First-principles data

Calculations on InGaZnO4(11-20) (R3m) with a HoRh(110) (Pm-3m) overlayer with r2SCAN+rVV10 yield a shortest interfacial contact distance of 2.12 angstrom and an interface dipole Δ of -0.355 eV. Calculations on Sr2ZnN2(001) (I4/mmm) with a Gd3BiO3(100) (C2/m) overlayer with r2SCAN+rVV10 yield an ideal work of separation (W_sep) of 1.09 J/m2, a shortest interfacial contact distance of 2.25 angstrom and an interface dipole Δ of 2.46 eV. Calculations on the SrBi2Ta2O9(100) (Cmc21)/AlGaAs2(001) (P-4m2) [zincblende (100)] interface with r2SCAN+rVV10 with HSE06 band edges yield a band offset VBM(SrBi2Ta2O9) − VBM(AlGaAs2) of -2.84 eV and a band offset CBM(SrBi2Ta2O9) − CBM(AlGaAs2) of -0.851 eV. With r2SCAN+rVV10, we obtain for ZnSnP2(110) (I-42d) with a CdS(110) (F-43m) overlayer an ideal work of separation (W_sep) of 1.49 J/m2, a shortest interfacial contact distance of 2.35 angstrom and an interface dipole Δ of 0.0386 eV. With r2SCAN+rVV10, we obtain for P4/mmm TiAlN2(001) [rock salt (100)] on Im-3m W(110), fit 4 an ideal work of separation (W_sep) of 3.31 J/m2, a shortest interfacial contact distance of 2.41 angstrom and a contact potential Vc of -3.31 eV. Calculations on BAs(110) (F-43m) with a CdSe(11-20) (P63mc) overlayer with r2SCAN+rVV10 yield an ideal work of separation (W_sep) of 0.464 J/m2, a shortest interfacial contact distance of 2.06 angstrom and an interface dipole Δ of -0.515 eV. Calculations on Ta2GaC(0001) (P63/mmc) with a Mg(0001) (P63/mmc) overlayer with r2SCAN+rVV10 yield an ideal work of separation (W_sep) of 3.35 J/m2, a shortest interfacial contact distance of 3.03 angstrom and a contact potential Vc of -1.20 eV. Calculations on the YSi2(10-10) (P6/mmm)/Cu2O(110) (Pn-3m) interface with r2SCAN+rVV10 with HSE06 band edges (remark: this method failed a lab check: a barrier's change between two metals on one substrate) yield an n-type SBH of 0.973 eV and a p-type SBH of 0.979 eV. With r2SCAN+rVV10, we obtain for Ba3MgNb2O9(01-11) (P-3m1) with a Co2FeGa(100) (Fm-3m) overlayer (remark: this method failed a lab check: work of separation) an ideal work of separation (W_sep) of 3.14 J/m2. Calculations on TiSi2(001) (Fddd) with a Pd2Si(11-21) (P-62m) overlayer, coincidence cell 3 with r2SCAN+rVV10 yield an ideal work of separation (W_sep) of 2.82 J/m2, a shortest interfacial contact distance of 2.36 angstrom and a contact potential Vc of 1.43 eV. With r2SCAN+rVV10, we obtain for CoAl(110) on W2C(111) (ζ-Fe2N structure) a separation work of 3.48 J/m2, a work of adhesion Wad (at most 2γ_metal) of 3.48 J/m2, a contact angle (CA) of 72.5 deg and an interface spacing of 1.76 angstrom. Calculations on the CdBr2/HfSe2 vdW heterojunction with r2SCAN+rVV10 yield a binding energy per unit area of 11.1 meV/Å^2, an interlayer separation of 3.52 angstrom and an interface dipole Δ of -0.0552 eV. With r2SCAN+rVV10, we obtain for Ag2BaGeS4(001) (I-42m) with an ErSb(100) (Fm-3m) overlayer (remark: this method failed a lab check: work of separation) an ideal work of separation (W_sep) of 0.576 J/m2. With r2SCAN+rVV10 with HSE06 band edges, we obtain for the SiO2(001) (I-42d)/CdCN2(01-12) (R-3m) interface a band offset VBM(SiO2) − VBM(CdCN2) of -2.51 eV and a band offset CBM(SiO2) − CBM(CdCN2) of 1.72 eV. Calculations on P-3m1 TiSe2(0001) on Fm-3m MgO(100) with r2SCAN+rVV10 (remark: this method failed a lab check: work of separation) yield an ideal work of separation (W_sep) of 0.417 J/m2. Calculations on La2Hf2O7(110) (Fd-3m) with a CaF2(110) (Fm-3m) overlayer with r2SCAN+rVV10 yield an ideal work of separation (W_sep) of 1.10 J/m2, a shortest interfacial contact distance of 2.25 angstrom and an interface dipole Δ of -0.263 eV. Calculations on the ScAl3N4(010) (Cm) [wurtzite (11-20)]/AlP(110) (F-43m) interface with r2SCAN+rVV10 with HSE06 band edges yield a band offset VBM(ScAl3N4) − VBM(AlP) of -1.61 eV and a band offset CBM(ScAl3N4) − CBM(AlP) of 1.16 eV. With r2SCAN+rVV10, we obtain for NiMnSb(111) (F-43m) with a PtSi(101) (Pnma) overlayer an ideal work of separation (W_sep) of 3.06 J/m2, a shortest interfacial contact distance of 2.32 angstrom and a contact potential Vc of 1.28 eV. Calculations on I41md TaAs(101) on Cmcm ZrTe5(010) with r2SCAN+rVV10 yield an ideal work of separation (W_sep) of 0.862 J/m2, a shortest interfacial contact distance of 2.58 angstrom and a contact potential Vc of 0.136 eV. Calculations on K(100) (Im-3m) with a LaBi(100) (Fm-3m) overlayer with r2SCAN+rVV10 yield an ideal work of separation (W_sep) of 0.420 J/m2, a shortest interfacial contact distance of 3.46 angstrom and a contact potential Vc of 1.66 eV. Calculations on YP(100) (Fm-3m) with a Na(100) (Im-3m) overlayer, coincidence cell 2 with r2SCAN+rVV10 yield an ideal work of separation (W_sep) of 0.586 J/m2, a shortest interfacial contact distance of 2.77 angstrom and a contact potential Vc of -1.31 eV. With r2SCAN+rVV10 with HSE06 band edges, we obtain for Fm-3m Al(111) on Pmn21 Cu3PSe4(010) (remark: this method failed a lab check: a barrier's change between two metals on one substrate) an n-type SBH of 0.615 eV and a p-type SBH of 0.457 eV. With r2SCAN+rVV10, we obtain for Zn3Mo2O9(001) (P21/m) with an Al(110) (Fm-3m) overlayer (remark: this method failed a lab check: work of separation) an ideal work of separation (W_sep) of 1.19 J/m2. Calculations on the RbNdS2(10-11) (R-3m)/Sb2Se3(101) (Pnma) interface with r2SCAN+rVV10 with HSE06 band edges (remark: 4f levels left out) yield a band offset VBM(RbNdS2) − VBM(Sb2Se3) of -0.739 eV and a band offset CBM(RbNdS2) − CBM(Sb2Se3) of 0.995 eV. With HSE06 + SOC, we obtain for the Si0.34375Ge0.65625/Ge interface grown on Si0.34375Ge0.65625(001) a band offset CBM(Ge) − CBM(Si0.34375Ge0.65625) of 0.112 eV, a band offset VBM(Si0.34375Ge0.65625) − VBM(Ge) of -0.352 eV, a calculated energy gap of Si0.34375Ge0.65625 of 0.937 eV and a calculated energy gap of Ge of 0.697 eV. With r2SCAN+rVV10, we obtain for IrO2(101) (P42/mnm) with a Sr(10-11) (P63/mmc) overlayer, coincidence cell 4 an ideal work of separation (W_sep) of 2.90 J/m2, a shortest interfacial contact distance of 2.29 angstrom and a contact potential Vc of -2.77 eV. Calculations on BaSnO3(110) (Pm-3m) with a ZnAl2Te4(001) (I-4) overlayer, coincidence cell 4 with r2SCAN+rVV10 yield an ideal work of separation (W_sep) of 1.29 J/m2, a shortest interfacial contact distance of 1.79 angstrom and an interface dipole Δ of 1.27 eV. Calculations on TaTe4(110) (P4/mcc) with a W(110) (Im-3m) overlayer, coincidence cell 4 with r2SCAN+rVV10 yield an ideal work of separation (W_sep) of 1.83 J/m2, a shortest interfacial contact distance of 2.58 angstrom and a contact potential Vc of 1.06 eV. With r2SCAN+rVV10, we obtain for ZnS(110) (F-43m) with a MgSe2(110) (Pa-3) overlayer an ideal work of separation (W_sep) of 0.630 J/m2, a shortest interfacial contact distance of 2.41 angstrom and an interface dipole Δ of -0.104 eV. Calculations on BaGeS3 [P21/c, No. 14] with r2SCAN+rVV10 yield a density ρ of 3.84 g/cm3, an energy relative to competing phases of -5 meV atom⁻¹ and an E_coh of 4.45 eV/atom. When BaGeS3 (orthorhombic) is measured, the density is 3.83 g/cm³ (calculated from X-ray cell). With r2SCAN+rVV10, we obtain for Fm-3m ScAs(100) on I4/mmm Ca4P2O(001) a shortest interfacial contact distance of 2.77 angstrom and an interface dipole Δ of 1.32 eV. With r2SCAN+rVV10, we obtain for SrO2(001) (I4/mmm) with a WSi2(001) (I4/mmm) overlayer a shortest interfacial contact distance of 1.54 angstrom and an interface dipole Δ of -0.497 eV.